First-principles data

DFT (PBEsol) predicts that an Y_Nb center in B-Nb2O5 in C2/c (doped with 25% yttrium) has a total spin moment per cell of 2 μ_B and a highest spin magnetic moment among all atomic sites of 0.813 μ_B.
DFT (PBEsol) predicts that Re substituting for Si in FeSi2 in P4/mmm (1 in 16) has an energy of substitution of 2.1 eV.
SevenNet-0 (machine-learned potential) gives trigonal Hf3S5Se6TeTi3 in P3 (large pair separation) (remark: doubtful: it includes the strain energy of another functional's geometry) a binding energy E_b of the defect pair (negative for attraction) of -0.639 eV.
r2SCAN+SOC predicts that the (110) surface of La8Ag2Al in C2/m (4.9 Å film) has a density of states within about 0.2 eV of the Fermi energy of 1.623 states/eV per atom.
DFT (PBEsol) predicts that the (001) surface of IrCo8 in I4/mmm (3.5 Å film) has a highest spin magnetic moment among all atomic sites of 1.856 μ_B.
HSE06 hybrid DFT gives orthorhombic Ga4LuNi2Sc in Amm2 a longitudinal sound speed in the polycrystalline material of 5.000 km s⁻¹, a transverse sound velocity v_t of the polycrystalline aggregate of 2.881 km s⁻¹ and a Θ_D (elastic) of 378.2 K.
HSE06 hybrid DFT predicts that a V_Bi^0 center (site 2 of 2) in triclinic Bi2Se3 in P-1 (Bi-rich case, periodic cell with 30 atoms) (remark: doubtful: it includes the strain energy of another functional's geometry) has a formation energy of 4.5 eV.
DFT-LDA gives hexagonal AlNi5 (10-10) in P-62m (t_film = 7.4 Å) a workfunction of 4.4 eV.
HSE06 hybrid DFT gives a V_Mg^0 center in hexagonal Al3CoMg2 in P6_3/mmc (36-atom simulation cell) a density of states within about 0.4 eV of the Fermi energy of 0.402 states/eV per atom.
HSE12s predicts that monoclinic Br4HgPb2 (001) in C2/m (t_film = 21.7 Å) has a computed direct gap E_g,dir of 2.477 eV.
HSEsol predicts that orthorhombic HgMgS3Zn (010) in Imm2 (t_film = 6.0 Å) has a computed band-gap energy of 2.6 eV.
r2SCAN meta-GGA gives Sc substituting for Pd (site 1 of 2) in D022 TaPd3 in I4/mmm (1 in 27) a unit cell dimension a of 3.921 Å, a length of lattice vector c of 7.990 Å, an average distance from the dopant site to its 12 nearest neighbors of 2.825 Å and a per-atom volume change ΔV/V_0 of 1.141 %.
DFT (PBEsol) gives a vanadium substitutional on Hf in tetragonal ordered Hf0.5Ti0.5NiGe2 in P4mm (1-in-4 replacement) a density of states within about 0.4 eV of the Fermi energy of 0.674 states/eV per atom.
r2SCAN meta-GGA gives rhombohedral CrGa4 in R-3m a unit cell dimension a of 7.919 Å and a length of lattice vector c of 4.851 Å.
r2SCAN meta-GGA predicts that hexagonal C2MoSiTi2 in P-6m2 has a unit cell dimension a of 3.073 Å and a length of lattice vector c of 17.44 Å.
DFT (PBEsol) gives a neutral Zr vacancy (13-fold site) in Zr6AuSn2 in P31m (27-atom cell) a density of states within about 0.4 eV of the Fermi energy of 1.066 states/eV per atom.